Calculated properties

Formula & System & Method & Remark & Reaction energy with each species adsorbed separately [eV] \\
\hline
HCN* → CH* + N*, Al/Cu-terminated η2-CuAl(001), axes b < c < a & - & rev-vdW-DF2 & not checked against measurements & -0.06 \\
CHCHCCO* dissociation into CHCHC* and CO* on Ir(100) & - & r²SCAN+rVV10//rev-vdW-DF2 & not checked against measurements & -0.75 \\
the reaction Rh(acac)3* → Rh(CH3C(O)CHC(CH2)O)(acac)2* + H* on Rh(100) & acac: acetylacetonate & r²SCAN+rVV10//rev-vdW-DF2 & this method puts whole depositions too far uphill & -2.32 \\
reaction Hf(CH3O)(MeCp)2(NH)* → Hf(CH3O)(MeCp)2* + NH* on Hf/N-terminated HfN(100) & - & rev-vdW-DF2 & this method puts whole depositions too far uphill & 1.09 \\